Computed values

PW91 gives Na3LiI4 (sodium lithium iodide) [P-43m] a ΔH_f of -1.43 eV per atom.
SevenNet-0+D3(BJ) (machine-learned potential) gives LiGaO2 (lithium gallium oxide) [P4_12_12] a ΔH_f of -2.10 eV per atom.
SevenNet-0 (machine-learned potential) gives the Au-Cu-Sn compound AuCuSn8 [C222] a ΔH_f of -0.04 eV per atom.
LDA gives CuInAsCl [I212121] a ΔH_f of -0.29 eV per atom.
SevenNet-0 (machine-learned potential) predicts that NiZrP2 (nickel zirconium phosphide) [P4/nmm] has a ΔH_f of -0.96 eV per atom.
PBE+D3(BJ) gives AlAs2Cl2Nb [P2/m] a ΔH_f of -0.49 eV per atom.
PBEsol gives BaSrTi2O6 (barium strontium titanium oxide) [P4/mmm] a ΔH_f of -3.25 eV per atom.
PBE predicts that Sc2Fe3Si (scandium iron silicide) [P6_3/mmc] has a ΔH_f of -0.51 eV per atom.